Computed values

1. gaseous Sc(SiH3)Cl2⁺, doublet, rearranged, cation of: dichloro(silyl)scandium: ωB97X-D3(BJ) internuclear separation R(Sc–Si) 2.901 Å, d_min(Sc–Cl) 2.253 Å